r2SCAN gives NiRhLaSi₂(100) (space group I4̄m2) (slab thickness = 4.1 Å) a N(E) within ~0.2 eV of E_F of 0.838 states/eV per atom.
HSE06 gives Fr₅Cl₂I₃ (space group C2/m) a V/N of 55.7 Å³/atom.
r2SCAN+SOC predicts that Ti8ZnSb2 (space group P-1) has a N(E) within ~0.4 eV of E_F of 1.037 states/eV per atom.
HSE06 predicts that Ag₃PS₄ (silver thiophosphate) (space group Pmn2₁) has an E_f of -0.28 eV/atom.
r2SCAN-L predicts that La2Ir4CuP3 (space group P-4m2) has a N(E) within ~0.4 eV of E_F of 0.429 states/eV per atom.
HISS gives CuCdTi₄ (space group Pmmn) a calculated energy band gap of 0.00 eV.
TASK gives AlNb₂Zr (space group P4/mmm) a N(E) within ~0.4 eV of E_F of 0.839 states/eV per atom.
HSE06 gives Ta₂Sr₃O₈ (space group R3̄m) a calculated largest eigenvalue gap in the neighborhood of the Fermi level of 5.743 eV and a calculated highest occupied to lowest unoccupied eigenvalue gap of 5.743 eV.